DFT results

r2SCAN with HSE06's shift run on non-crystalline SnAsSbTe (atomic ratio Sn:As:Sb:Te = 10:50:10:30) (remark: a learned potential made the glass) finished: index of refraction at 1550 nm = 4.922
r2SCAN with HSE06's shift run on non-crystalline Ga–Si–Se–S (25 at.% Ga, 11 at.% Si, 36 at.% Se and 28 at.% S) (remark: a learned potential made the glass) finished: index of refraction at 1550 nm = 2.269
r2SCAN with HSE06's shift run on non-crystalline Ge–As–Te–Se (15 at.% Ge, 21 at.% As, 49 at.% Te and 15 at.% Se) (remark: a learned potential made the glass) finished: index of refraction at 1550 nm = 3.770
r2SCAN with HSE06's shift run on non-crystalline Ge–As–Se (32 at.% Ge, 16 at.% As and 52 at.% Se) (remark: a learned potential made the glass) finished: index of refraction at 1550 nm = 2.974
r2SCAN with HSE06's shift run on non-crystalline AsSbSe (atomic ratio As:Sb:Se = 50:20:30) (remark: a learned potential made the glass) finished: index of refraction at 1550 nm = 3.857
r2SCAN with HSE06's shift run on non-crystalline GaGeSbS (atomic ratio Ga:Ge:Sb:S = 10:20:40:30) (remark: a learned potential made the glass) finished: index of refraction at 1550 nm = 4.308
r2SCAN with HSE06's shift run on non-crystalline Sn–Ge–Sb–Te (9 at.% Sn, 50 at.% Ge, 9 at.% Sb and 32 at.% Te) (remark: a learned potential made the glass) finished: index of refraction at 1550 nm = 4.999
r2SCAN with HSE06's shift run on amorphous Ge50Te27S23 (remark: a learned potential made the glass) finished: index of refraction at 1550 nm = 4.126
r2SCAN with HSE06's shift run on non-crystalline Ge–Sb–Te–Se (20 at.% Ge, 12 at.% Sb, 18 at.% Te and 50 at.% Se) (remark: a learned potential made the glass) finished: index of refraction at 1550 nm = 3.055
r2SCAN with HSE06's shift run on non-crystalline Si–Sb–Te–S (9 at.% Si, 60 at.% Sb, 7 at.% Te and 24 at.% S) (remark: a learned potential made the glass) finished: index of refraction at 1550 nm = 5.031
r2SCAN with HSE06's shift run on non-crystalline Ge–Sb–S (36 at.% Ge, 14 at.% Sb and 50 at.% S) (remark: a learned potential made the glass) finished: index of refraction at 1550 nm = 3.260
r2SCAN with HSE06's shift run on non-crystalline Ge–Si–Te–S (5 at.% Ge, 15 at.% Si, 45 at.% Te and 35 at.% S) (remark: a learned potential made the glass) finished: index of refraction at 1550 nm = 3.230
r2SCAN with HSE06's shift run on non-crystalline Ge–Sb–Se (47 at.% Ge, 23 at.% Sb and 30 at.% Se) (remark: a learned potential made the glass) finished: index of refraction at 1550 nm = 4.727
r2SCAN with HSE06's shift run on non-crystalline Ge–Te–S (47 at.% Ge, 43 at.% Te and 10 at.% S) (remark: a learned potential made the glass) finished: index of refraction at 1550 nm = 4.507
r2SCAN with HSE06's shift run on amorphous Ge40As25Se35 (remark: a learned potential made the glass) finished: index of refraction at 1550 nm = 3.781
r2SCAN with HSE06's shift run on non-crystalline Ge–Te–Se (13 at.% Ge, 25 at.% Te and 62 at.% Se) (remark: a learned potential made the glass) finished: index of refraction at 1550 nm = 3.073
r2SCAN with HSE06's shift run on amorphous Ge28S40Te32 (remark: a learned potential made the glass) finished: index of refraction at 1550 nm = 2.837
r2SCAN with HSE06's shift run on non-crystalline As–Se–S (41 at.% As, 23 at.% Se and 36 at.% S) (remark: a learned potential made the glass) finished: index of refraction at 1550 nm = 2.635
r2SCAN with HSE06's shift run on non-crystalline Ge–Te–Se–S (32 at.% Ge, 50 at.% Te, 13 at.% Se and 5 at.% S) (remark: a learned potential made the glass) finished: index of refraction at 1550 nm = 3.874
r2SCAN with HSE06's shift run on non-crystalline Ge–Sb–Se (7 at.% Ge, 31 at.% Sb and 62 at.% Se) (remark: a learned potential made the glass) finished: index of refraction at 1550 nm = 3.116
r2SCAN with HSE06's shift run on non-crystalline As–Te (26 at.% As and 74 at.% Te) (remark: a learned potential made the glass) finished: index of refraction at 1550 nm = 4.635
r2SCAN with HSE06's shift run on non-crystalline Si–Te–Se (17 at.% Si, 55 at.% Te and 28 at.% Se) (remark: a learned potential made the glass) finished: index of refraction at 1550 nm = 3.581
r2SCAN with HSE06's shift run on non-crystalline Ge–Sb–Te–S (16 at.% Ge, 9 at.% Sb, 25 at.% Te and 50 at.% S) (remark: a learned potential made the glass) finished: index of refraction at 1550 nm = 2.820
r2SCAN with HSE06's shift run on non-crystalline As–Te–Se (16 at.% As, 32 at.% Te and 52 at.% Se) (remark: a learned potential made the glass) finished: index of refraction at 1550 nm = 3.648
r2SCAN with HSE06's shift run on non-crystalline GeTe (atomic ratio Ge:Te = 20:80) (remark: a learned potential made the glass) finished: index of refraction at 1550 nm = 4.478
r2SCAN with HSE06's shift run on amorphous P5Se85Te10 (remark: a learned potential made the glass) finished: index of refraction at 1550 nm = 2.817
r2SCAN with HSE06's shift run on non-crystalline Ge–As–Sb–Te (37 at.% Ge, 22 at.% As, 11 at.% Sb and 30 at.% Te) (remark: a learned potential made the glass) finished: index of refraction at 1550 nm = 4.956
r2SCAN with HSE06's shift run on non-crystalline GeTeSe (atomic ratio Ge:Te:Se = 10:30:60) (remark: a learned potential made the glass) finished: index of refraction at 1550 nm = 3.267
r2SCAN with HSE06's shift run on non-crystalline Ge–As–Sb–Se (10 at.% Ge, 10 at.% As, 35 at.% Sb and 45 at.% Se) (remark: a learned potential made the glass) finished: index of refraction at 1550 nm = 3.736
r2SCAN with HSE06's shift run on non-crystalline As–Te–Se (5 at.% As, 74 at.% Te and 21 at.% Se) (remark: a learned potential made the glass) finished: index of refraction at 1550 nm = 4.630
r2SCAN with HSE06's shift run on non-crystalline Ge–As–Se–S (50 at.% Ge, 12 at.% As, 16 at.% Se and 22 at.% S) (remark: a learned potential made the glass) finished: index of refraction at 1550 nm = 3.838
r2SCAN with HSE06's shift run on non-crystalline As–Sb–Se–S (7 at.% As, 40 at.% Sb, 22 at.% Se and 31 at.% S) (remark: a learned potential made the glass) finished: index of refraction at 1550 nm = 3.201